First-principles data

r²SCAN gives Mg4Zn3O7 in P63, No. 173 a calculated minimum direct band gap of 2.83 eV. HSE predicts that AlPaBr4Cl3F in P1 has a calculated minimum direct band gap of 3.27 eV.